First-principles data

We ran SevenNet-l3i5 (machine-learned potential) on ClIn<sub>4</sub>O<sub>4</sub>P (C2/m, #12) and found that its formation energy is -1.1 eV per atom.
When ordered W<sub>0.5</sub>Mo<sub>0.5</sub>S<sub>1.75</sub>Se<sub>0.25</sub> (Pm, #6) is calculated with rev-vdW-DF2 (remark: doubtful: it includes the strain energy of another functional's geometry), the formation energy is -1.0 eV per atom.
When AuGaSe<sub>2</sub> (P3m1, #156) is calculated with MACE-MPA-0 (machine-learned potential), the formation energy is -0.3 eV per atom.
We ran MACE-MPA-0 (machine-learned potential) on GeHf2O6 (C2) and found that its formation energy is -2.9 eV per atom.
We ran PET-OMat-S (machine-learned potential) on C<sub>3</sub>Si (P6<sub>3</sub>mc, #186) and found that its formation energy is 0.4 eV per atom.
When BrHf<sub>2</sub>PSi<sub>2</sub> (P4mm, #99) is calculated with revPBE, the formation energy is -0.7 eV per atom.
We ran RPBE on CoPt<sub>2</sub>Si<sub>6</sub> (P-3m1, #164) (remark: doubtful: it includes the strain energy of another functional's geometry) and found that its formation energy is -0.4 eV per atom.
We ran SevenNet-0 (machine-learned potential) on Ca<sub>3</sub>Hf<sub>2</sub>O<sub>9</sub>Zr (P4/mmm, #123) and found that its formation energy is -3.2 eV per atom.
When CdFeIn<sub>8</sub> (C222, #21) is calculated with SevenNet-l3i5 (machine-learned potential) (remark: doubtful: it relaxed to a cell whose proportions differ from the given one's by over 8%), the formation energy is 0.1 eV per atom.
When F<sub>6</sub>KLiV (F-43m, #216) is calculated with PBEsol, the formation energy is -2.9 eV per atom.
We ran r2SCAN on MoS3 (Pm-3m) and found that its formation energy is -0.1 eV per atom. In the lab, MoS3 (phase not stated) shows a formation enthalpy of -61.2 kcal/mol, or -0.663 eV/atom (298 K).
When O<sub>9</sub>Ti<sub>4</sub>Y<sub>2</sub> (R3, #146) is calculated with MACE-MPA-0 (machine-learned potential), the formation energy is -3.1 eV per atom.
When ordered Ta<sub>0.25</sub>Nb<sub>0.75</sub>P (Pmmm, #47) is calculated with MACE-MPA-0 (machine-learned potential), the formation energy is -0.6 eV per atom.
We ran PBE on BiCaFeO<sub>6</sub>Pb (F-43m, #216) (remark: doubtful: it includes the strain energy of another functional's geometry) and found that its formation energy is -1.4 eV per atom.
We ran PBE on AgCuNi<sub>4</sub>Sn<sub>2</sub> (R-3m, #166) and found that its formation energy is 0.0 eV per atom.
We ran LDA on CsCl-type RuSi (Pm-3m, #221) and found that its formation energy is -0.7 eV per atom. As measured, RuSi (phase not stated) has a formation enthalpy of -67 kJ/mol (298 K).